Simulation summary

| crystal | symmetry | case | theory | remark | result |
|---|---|---|---|---|---|
| LiBa4GaSb4 | I222 | temperature: 300 | Boltzmann equation in PET-MAD, on a structure that the potential relaxed and DFT didn't | - | average phonon thermal conductivity at room temperature from Boltzmann transport with an ML potential 1.08 W/(m K); MLIP-BTE lattice thermal conductivity κL in the best-conducting direction at room temperature 1.15 W/(m K); MLIP-BTE phonon thermal conductivity at room temperature, minimised over all directions 0.96 W/(m K); κph anisotropy ratio (max/min, 300 K, MLFF + BTE) 1.20; isotopically pure mean κL at room temperature (MLIP, BTE) 1.09 W/(m K); mean ratio of phonon linewidth to phonon frequency at room temperature from the Boltzmann equation with MLIP force constants 2.24 % |
| chalcopyrite CuBS2 | - | temperature: 300 | Boltzmann equation in PET-MAD, on a structure that the potential relaxed and DFT didn't | - | average phonon thermal conductivity at room temperature from Boltzmann transport with an ML potential 10.32 W/(m K); MLIP-BTE lattice thermal conductivity κL in the best-conducting direction at room temperature 11.47 W/(m K); MLIP-BTE phonon thermal conductivity at room temperature, minimised over all directions 9.74 W/(m K); κph anisotropy ratio (max/min, 300 K, MLFF + BTE) 1.18; isotopically pure mean κL at room temperature (MLIP, BTE) 10.47 W/(m K); mean ratio of phonon linewidth to phonon frequency at room temperature from the Boltzmann equation with MLIP force constants 1.61 % |
| LuVGe | I4/mmm | temperature: 300 | Boltzmann equation in PET-OMat, on a structure that the potential relaxed and DFT didn't | without scattering by electrons or spins; metallic, and in good metals electrons carry most of the heat; the lattice part leaves out scattering by electrons, so may be too high | average phonon thermal conductivity at room temperature from Boltzmann transport with an ML potential 5.76 W/(m K); MLIP-BTE lattice thermal conductivity κL in the best-conducting direction at room temperature 6.37 W/(m K); MLIP-BTE phonon thermal conductivity at room temperature, minimised over all directions 4.55 W/(m K); κph anisotropy ratio (max/min, 300 K, MLFF + BTE) 1.40; isotopically pure mean κL at room temperature (MLIP, BTE) 5.83 W/(m K); 300 K lattice thermal conductivity (LTC) along a from the Peierls–Boltzmann equation using a machine-learned potential 6.37 W/(m K) |
| Be2SiO4 | Pmn21 | temperature: 300 | Boltzmann equation in PET-MAD, on a structure that the potential relaxed and DFT didn't | - | average phonon thermal conductivity at room temperature from Boltzmann transport with an ML potential 78.42 W/(m K); MLIP-BTE lattice thermal conductivity κL in the best-conducting direction at room temperature 95.15 W/(m K); MLIP-BTE phonon thermal conductivity at room temperature, minimised over all directions 61.04 W/(m K); κph anisotropy ratio (max/min, 300 K, MLFF + BTE) 1.56; isotopically pure mean κL at room temperature (MLIP, BTE) 79.29 W/(m K); mean ratio of phonon linewidth to phonon frequency at room temperature from the Boltzmann equation with MLIP force constants 0.37 % |